At the rev-vdW-DF2 level, Nb_Hf in ordered Hf0.5Zr0.5Se2 in P-3m1 (under +1.5% of biaxial strain in the (0001) plane, 1 in 4) shows a lattice parameter a of 3.784 Å, a lattice parameter c of 12.19 Å, an average distance from the dopant site to its 6 nearest neighbors of 2.652 Å and a change in average atomic volume of -0.428 %.

At the r²SCAN+SOC level, V_Nb^0 in NbP in I4_1md (36-atom cell, P-rich) (remark: doubtful: it includes the strain energy of another functional's geometry) shows a formation energy of 2.49 eV.

At the rev-vdW-DF2 level, Sb substituting for Nb in NbWTe4 in P-6m2 (1 in 4) shows a substitution energy E_sub of 2.49 eV.

At the DFT-PBEsol level, the (111) surface plane of alpha-Fe (5.6 Å film) shows a mean NN distance of 2.360 Å, a z_max − z_min of the slab's atomic positions of 4.695 Å and a minimum interatomic distance of 2.348 Å.

At the DFT-HSE06 level, TiIn3O6 in R3 shows a calculated band-gap energy of 0.00 eV.

According to DFT-PBE, a neutral Ir-on-I antisite in La2Ir2I in P63/mmc (30-atom cell, from the pure elements) has a formation energy of 3.02 eV.

According to HSE06@PBE, the (10-10) surface of InGa5P3As3 in P31m (12.0 Å film) has an ionisation energy of 5.52 eV.

At the DFT (LDA) level, the (100) surface plane of tetragonal rutile VO2 (9.1 Å film) (remark: doubtful) shows an electron work function of 6.05 eV. In experiments on VO2 (P21/c), the work function is 4.81 eV.